Within GGA-PBEsol, the (11-20) surface of CdSnPAs in R3m, no. 160 (8.5 Å film) is found to have a mean nearest-neighbor separation of 2.506 Å, a film thickness (nucleus to nucleus) of 7.154 Å and a closest atom–atom distance of 2.413 Å.

The (001) surface of rock-salt YSb in Fm-3m (9.2 Å film) was studied in GGA-PBEsol, where its mean nearest-neighbor separation equals 3.010 Å, its film thickness (nucleus to nucleus) equals 6.304 Å and its closest atom–atom distance equals 2.959 Å.

A two-dimensional crystal of r-BN (4 layers) was studied in rev-vdW-DF2, where its mean nearest-neighbor separation equals 1.449 Å, its out-of-plane distance between the outermost atoms equals 9.814 Å and its average interlayer distance d equals 3.271 Å.

Within GGA-PBEsol, the (10-10) surface of ε-TaN in P-62m, no. 189 (12.0 Å film) is found to have a mean nearest-neighbor separation of 2.075 Å, a film thickness (nucleus to nucleus) of 10.13 Å and a closest atom–atom distance of 2.038 Å.

Within GGA-PBE, the (0001) surface of ordered In0.25Al0.75 in P6_3/mmc, no. 194 (5.1 Å film) is found to have a mean nearest-neighbor separation of 2.913 Å, a film thickness (nucleus to nucleus) of 3.551 Å and a closest atom–atom distance of 2.875 Å.

Within GGA-PBEsol, the (001) surface of ordered Hf0.5Ti0.5O2 in C2/m, no. 12 (21.7 Å film) is found to have a mean nearest-neighbor separation of 1.941 Å, a film thickness (nucleus to nucleus) of 20.28 Å and a closest atom–atom distance of 1.805 Å.

The (010) surface of Pt2AgCu3 intermetallic in Amm2, no. 38 (5.5 Å film) was studied in GGA-PBEsol, where its mean nearest-neighbor separation equals 2.597 Å, its film thickness (nucleus to nucleus) equals 3.970 Å and its closest atom–atom distance equals 2.551 Å.

The (111) surface of damiaoite (PtIn2) (7.5 Å film) was studied in GGA-PBE, where its mean nearest-neighbor separation equals 2.790 Å, its film thickness (nucleus to nucleus) equals 5.523 Å and its closest atom–atom distance equals 2.789 Å.

Within GGA-PBEsol, the (11-20) surface of HfMoN2 in P-6m2 (4.5 Å film) is found to have a mean nearest-neighbor separation of 2.035 Å, a film thickness (nucleus to nucleus) of 2.998 Å and a closest atom–atom distance of 2.013 Å.

Within GGA-PBEsol, the (010) surface of gold indium antimonide Au3In2Sb in C2/m, no. 12 (5.2 Å film) is found to have a mean nearest-neighbor separation of 2.827 Å, a film thickness (nucleus to nucleus) of 3.092 Å and a closest atom–atom distance of 2.815 Å.

The (11-20) surface of CsICl2 in R-3m, no. 166 (9.0 Å film) was studied in LDA, where its mean nearest-neighbor separation equals 2.761 Å, its film thickness (nucleus to nucleus) equals 6.193 Å and its closest atom–atom distance equals 2.527 Å.

Within GGA-PBE, the (010) surface of Al5GaSb6 in Cm (13.2 Å film) is found to have a mean nearest-neighbor separation of 2.686 Å, a film thickness (nucleus to nucleus) of 11.59 Å and a closest atom–atom distance of 2.666 Å.